formula  space group  case  functional  remark  result
tetragonal zirconium trialuminide (Al3Zr)  I4/mmm, No. 139  interstitial Al, Al3Zr-type structure  LAK + defect scattering theory  not checked against measurements; may not be converged with the cell's size; a host atom left its site as it relaxed; another form has nearly the same energy  residual resistivity in the dilute limit (averaged over directions) 11.5 μΩ cm per at.%
TiSi2  Fddd  off-center B on Ti's site, with a the shortest axis and c the longest  RPBE + defect scattering theory  not checked against measurements; another form has nearly the same energy  residual resistivity in the dilute limit (averaged over directions) 25.3 μΩ cm per at.%
hexagonal pentatitanium trisilicide (Ti5Si3)  P6_3/mcm, No. 193  Si vacancy  r²SCAN + defect scattering theory  not checked against measurements; only the initial slope, as a whole at.% may add far less; may not be converged with the cell's size; it's magnetic in only some functionals  residual resistivity in the dilute limit (averaged over directions) 44.1 μΩ cm per at.%; residual resistivity in the dilute limit (along a) 55.3 μΩ cm per at.%; residual resistivity in the dilute limit (along c) 21.6 μΩ cm per at.%
cubic Al3Lu  Pm-3m, No. 221  Lu-on-Al antisite  r²SCAN + defect scattering theory  not checked against measurements  residual resistivity in the dilute limit 17.1 μΩ cm per at.%
cubic trimolybdenum silicide (Mo3Si)  Pm-3n, No. 223  N substituting for Mo in an off-center position  PBEsol + defect scattering theory  not checked against measurements  residual resistivity in the dilute limit 20.0 μΩ cm per at.%
Al3Sc  Pm-3m  B on Al's site  r²SCAN + defect scattering theory  not checked against measurements  residual resistivity in the dilute limit 6.59 μΩ cm per at.%
TaSi2  P6222  P on Si's site  r²SCAN + defect scattering theory  not checked against measurements  residual resistivity in the dilute limit (averaged over directions) 4.33 μΩ cm per at.%; residual resistivity in the dilute limit (along a) 4.87 μΩ cm per at.%; residual resistivity in the dilute limit (along c) 3.24 μΩ cm per at.%
cubic nickel monoaluminide (NiAl)  Pm-3m, No. 221  Sb replacing Ni  RPBE + defect scattering theory  not checked against measurements; may not be converged with the cell's size  residual resistivity in the dilute limit 5.27 μΩ cm per at.%
cubic Al2Sc  Fd-3m, No. 227  Cl replacing Sc  RPBE + defect scattering theory  not checked against measurements  residual resistivity in the dilute limit 30.2 μΩ cm per at.%
TiSi  Pnma  Cu on Si's site  PBEsol + defect scattering theory  not checked against measurements; only the initial slope, as a whole at.% may add far less; may not be converged with the cell's size  residual resistivity in the dilute limit (averaged over directions) 53.9 μΩ cm per at.%
cubic nickel disilicide (NiSi2)  Fm-3m, No. 225  Ni vacancy  LAK + defect scattering theory  not checked against measurements; the real crystal may never be dilute in its defects  residual resistivity in the dilute limit 18.8 μΩ cm per at.%
cubic rhodium aluminide (RhAl)  Pm-3m, No. 221  Cu replacing Al  RPBE + defect scattering theory  not checked against measurements; may not be converged with the cell's size  residual resistivity in the dilute limit 3.42 μΩ cm per at.%
Mo3Al  Pm-3n  interstitial F  PBEsol + defect scattering theory  not checked against measurements  residual resistivity in the dilute limit 24.2 μΩ cm per at.%
cubic cobalt disilicide (CoSi2)  Fm-3m, No. 225  Rh replacing Co  r²SCAN + defect scattering theory  not checked against measurements  residual resistivity in the dilute limit 4.03 μΩ cm per at.%
cubic aluminium (Al)  Fm-3m, No. 225  substitutional Co impurity  LAK + defect scattering theory  -  residual resistivity in the dilute limit 4.06 μΩ cm per at.%
orthorhombic Al2Ti  Cmmm, No. 65  Cl in an interstitial position, with lattice parameters ordered a < b  LAK + defect scattering theory  not checked against measurements; a host atom left its site as it relaxed  residual resistivity in the dilute limit (averaged over directions) 35.7 μΩ cm per at.%